## AlAuNiPd3 [P-6m2], on the lattice of NiAuPd3In
r²SCAN results
density of states within about 0.2 eV of the Fermi level: 0.458 states/eV per atom

## SeTeV [P3m1]
rVV10 results
density of states within about 0.2 eV of the Fermi level: 0.842 states/eV per atom
mean Fermi velocity: 1.601 10⁵ m/s
spin polarisation near the Fermi level: 71.37 %
largest spin moment on one atom: 1.204 μB

## AlCoCu2Pt2 [Fmm2], at 12 GPa
LDA results
density of states within about 0.2 eV of the Fermi level: 0.793 states/eV per atom
spin polarisation near the Fermi level: -21.78 %
largest spin moment on one atom: 0.724 μB

## PtYb [Pm-3m]
TPSS results
density of states within about 0.2 eV of the Fermi level: 0.260 states/eV per atom
mean Fermi velocity: 3.041 10⁵ m/s

## Mo6Co [R-3m], at 1.5 GPa
r²SCAN results
density of states within about 0.2 eV of the Fermi level: 0.689 states/eV per atom
spin polarisation near the Fermi level: 6.73 %
largest spin moment on one atom: 1.877 μB

## HfN4Ta4 [I4/m], on the lattice of HfZr4N4
r²SCAN results
density of states within about 0.2 eV of the Fermi level: 0.503 states/eV per atom

## Al2GaLaZn [I4mm], on the lattice of LaZnAl2Si
r²SCAN+D3(BJ) results
remark: doubtful
density of states within about 0.2 eV of the Fermi level: 0.264 states/eV per atom

## dicobalt carbide [Pnnm]
GGA-PBEsol results
remark: doubtful: the average over energy may be far from the value at the Fermi level itself, and can even change the other way
density of states within about 0.2 eV of the Fermi level: 0.923 states/eV per atom

## La2V2C3 [C2/m], on the lattice of La2Cr2C3
GGA-PBEsol results
density of states within about 0.2 eV of the Fermi level: 0.554 states/eV per atom

## InPd2Te [P-6m2]
WC results
density of states within about 0.2 eV of the Fermi level: 0.517 states/eV per atom
mean Fermi velocity: 5.194 10⁵ m/s

## AuRuSc2 [Fm-3m], on the lattice of Sc2RuPd
GGA-PBEsol results
density of states within about 0.2 eV of the Fermi level: 0.551 states/eV per atom
mean Fermi velocity: 5.858 10⁵ m/s
shear modulus (Hill average): 35.19 GPa
Young's modulus (Hill average): 98.84 GPa
elastic constant C11: 189.3 GPa
elastic constant C12: 163.6 GPa

## Se5Sn2TeTi [P3m1]
r²SCAN+rVV10 results
density of states within about 0.2 eV of the Fermi level: 0.210 states/eV per atom

## Ba2CuF2O2 [I4/mmm], at 4 GPa
TM results
density of states within about 0.2 eV of the Fermi level: 0.105 states/eV per atom

## Mo3Re2V2 [C2/m]
LAK results
density of states within about 0.2 eV of the Fermi level: 0.519 states/eV per atom

## Al3CuNi4 [Pmmm]
WC results
density of states within about 0.2 eV of the Fermi level: 0.579 states/eV per atom

## CuGe2 [C2/m]
HSEsol results
density of states within about 0.2 eV of the Fermi level: 0.301 states/eV per atom

## Al5Co2Ni2Rh [P4mm]
r²SCAN results
remark: doubtful
density of states within about 0.2 eV of the Fermi level: 0.314 states/eV per atom
spin polarisation near the Fermi level: 18.07 %
largest spin moment on one atom: 0.852 μB

## PdPt7 [Fm-3m], +2.25% biaxial strain in the (001) plane, other dimensions held
GGA-PBEsol results
density of states within about 0.2 eV of the Fermi level: 1.964 states/eV per atom
energy relative to the unstrained cell: 26.38 meV/atom
mean in-plane stress, positive in tension: 11.63 GPa

## Ce2Pt4Sn3Zn [P-4m2], -2.25% biaxial strain in the (110) plane
r²SCAN results
remark: doubtful: the cells may be in different spin or electronic states, so their differences needn't come from the stated change
density of states within about 0.2 eV of the Fermi level: 1.810 states/eV per atom
spin polarisation near the Fermi level: 71.13 %
largest spin moment on one atom: 0.907 μB

## Ni2Se3 [R-3m]
LDA results
density of states within about 0.2 eV of the Fermi level: 0.627 states/eV per atom

## Al2Mn3PdZr2 [P3m1], spins ferromagnetic
r²SCAN results
density of states within about 0.2 eV of the Fermi level: 0.443 states/eV per atom
spin polarisation near the Fermi level: -30.02 %
largest spin moment on one atom: 3.905 μB

## AsHgSeTl [R3m]
r²SCAN results
density of states within about 0.2 eV of the Fermi level: 0.041 states/eV per atom

## GeNbO4 [Cmmm], -2% biaxial strain in the (001) plane
r²SCAN results
density of states within about 0.2 eV of the Fermi level: 0.226 states/eV per atom
energy relative to the unstrained cell: 13.02 meV/atom
mean in-plane stress, positive in tension: -9.733 GPa

## Hf3Ti2W [P4/mmm]
vdW-DF-cx results
density of states within about 0.2 eV of the Fermi level: 1.879 states/eV per atom

## AgAlInSc [Pmmm], +1.5% uniaxial strain along [010], other dimensions held
SCAN+rVV10 results
density of states within about 0.2 eV of the Fermi level: 0.492 states/eV per atom
mean Fermi velocity: 6.565 10⁵ m/s
energy relative to the unstrained cell: 1.453 meV/atom
uniaxial stress, positive in tension: 2.247 GPa

## TaRh2 [Immm], on the lattice of TaPt2
r²SCAN results
density of states within about 0.2 eV of the Fermi level: 1.062 states/eV per atom
mean Fermi velocity: 3.205 10⁵ m/s

## Cu2Nb5 [I4/mmm]
GGA-PBEsol results
density of states within about 0.2 eV of the Fermi level: 0.933 states/eV per atom

## iron monosilicide [P21/c], +1.6% uniaxial strain along [100]
LDA results
density of states within about 0.2 eV of the Fermi level: 0.912 states/eV per atom
spin polarisation near the Fermi level: -28.81 %
largest spin moment on one atom: 0.837 μB

## Al2C2Mo [P-6m2]
LDA results
density of states within about 0.2 eV of the Fermi level: 0.410 states/eV per atom

## CuGaSTe [R3m]
rev-vdW-DF2 results
density of states within about 0.2 eV of the Fermi level: 0.229 states/eV per atom
mean Fermi velocity: 3.052 10⁵ m/s

## Co2Ge4Hf3 [C2/m]
HSE06 results
density of states within about 0.2 eV of the Fermi level: 0.345 states/eV per atom

## tungsten(IV) selenide [P-3m1], at 8 GPa
r²SCAN+rVV10 results
density of states within about 0.2 eV of the Fermi level: 0.379 states/eV per atom
mean Fermi velocity: 4.732 10⁵ m/s
enthalpy relative to the P-6m2 structure: 179.6 meV/atom